Computed values

Formula & Space group & Case & Functional & Remark & Result \\
\hline
indium gallium zinc oxide & P2/m, No. 10 & Cr substitutional on Ga (Cr(Ga)), Ga and Zn ordered in rows, charge +2, spin 1/2, about Cs symmetry, nucleus: Ga with 5 O at 1.86 to 2.10 Å, 3.33 Å from the atom with the most spin, mean of 2 alike & r2SCAN on HSE06 geometries & - & ⁶⁹Ga quadrupole coupling constant 24.9 MHz; spin-up minus spin-down electron count in the atom's Voronoi cell 0.000 electrons \\
β-gallium sesquioxide & C2/m, No. 12 & vacancy–C complex (Va(O)–C(O)), charge +1, spin 1/2, on the O site with 3 Ga at a mean 1.91 Å and the O site with 4 Ga at a mean 2.01 Å, about Cs symmetry, nucleus: Ga with 4 O at 1.84 to 1.88 Å, 3.17 Å from the atom with the most spin & HSE & this charge is never the stable one & ⁶⁹Ga quadrupole coupling constant 20.0 MHz; EFG asymmetry parameter η 0.04; spin-up minus spin-down electron count in the atom's Voronoi cell 0.003 electrons; spin-up minus spin-down s occupation in the atom's PAW sphere -0.001 electrons; PAW-sphere p spin population of the atom -0.001 electrons \\
wurtzite gallium mononitride & P63mc, No. 186 & Fe substitutional on Ga (Fe(Ga)), charge 0, spin 5/2, about C3v symmetry, nucleus: Ga with 4 N at 1.95 to 1.96 Å, 5.18 Å from the atom with the most spin & HSE & - & ⁶⁹Ga quadrupole coupling constant 2.19 MHz; EFG asymmetry parameter η 0.00; spin-up minus spin-down electron count in the atom's Voronoi cell 0.000 electrons \\